Simulation summary

## chalcopyrite-type ZnGeP2, donors: 5, acceptors: 5, bias: 0.7
HSE06 with spin-orbit coupling, on the junction's k-mesh results
computed band gap of the junction material with spin-orbit coupling: 1.86 eV

## kyawthuite (BiSbO4) in C2/c
HSE06 with spin-orbit coupling, on the junction's k-mesh results
computed band gap of the junction material with spin-orbit coupling: 4.13 eV

## Rb5CuO2S in P4/mmm, plane: (1 0 0), donors: 10, acceptors: 10, bias: 0.3, share: 20
HSE06's form (at 20% exact exchange) with spin-orbit coupling, on the junction's k-mesh results
computed band gap of the junction material with spin-orbit coupling: 2.05 eV

## Zn2PN3 in Cmc2_1
HSE06 with spin-orbit coupling, on the junction's k-mesh results
computed band gap of the junction material with spin-orbit coupling: 4.17 eV

## PbGa2O4 in Ama2
HSE06 with spin-orbit coupling, on the junction's k-mesh results
computed band gap of the junction material with spin-orbit coupling: 4.52 eV

## inverse spinel Zn2SnO4 in Imma, plane: (1 0 0), donors: 5, acceptors: 5, bias: 0.3, permittivity: 2.8
HSE06 with spin-orbit coupling, on the junction's k-mesh results
computed band gap of the junction material with spin-orbit coupling: 2.82 eV

## CsCu5Se3 in Pmma, plane: (0 1 0), donors: 4.5, acceptors: 4.5, bias: 0.3, permittivity: 10.8
HSE06 with spin-orbit coupling, on the junction's k-mesh results
computed band gap of the junction material with spin-orbit coupling: 0.95 eV

## Rb2SnO2 in P-1
HSE06 with spin-orbit coupling, on the junction's k-mesh results
computed band gap of the junction material with spin-orbit coupling: 2.26 eV